Computed values

chalcopyrite ZnSnN₂, at 300 K | r2SCAN | lattice thermal conductivity: 48 W/(m K) | isotopically pure lattice thermal conductivity: 56 W/(m K) | lattice thermal conductivity in 100 nm grains: 19 W/(m K) | lattice thermal diffusivity: 21 mm²/s | isochoric heat capacity: 2.34 MJ/(m³ K) | heat capacity weighted anharmonic linewidth percent of frequency: 0.41
Pb2(C2O4)Cl2 (space group C2/m) | r2SCAN | mean on site force constant (Pb): 66 N/m | mean on site force constant (C): 850 N/m | mean on site force constant (O): 405 N/m | mean on site force constant (Cl): 37 N/m